DFT results

zinc-blende Si0.5Ge0.5 [F-43m], Re(Si), an ordered alloy, charge 0, spin 1/2, about D2d symmetry, nucleus: Re with 4 Ge at 2.42 to 2.43 Å, part of the defect and with the most spin by DD-PBE0 on HSE06 geometries (remark: transition-metal guests' couplings missed their lab check; the orbital term is left out, and may be large) => anisotropic ¹⁸⁷Re hyperfine constant b (A∥ = a + 2b) -156 MHz